According to r²SCAN, Cd migration by the interstitial mechanism in NbSi2 in P6222 has a m_Cd at the TS of 0 Bohr magnetons, a saddle-point relaxation volume of 26.9 Å³, a shortest Cd-Si interatomic distance at the saddle point of 2.35 Å and a shortest Cd-Nb interatomic distance at the saddle point of 2.62 Å.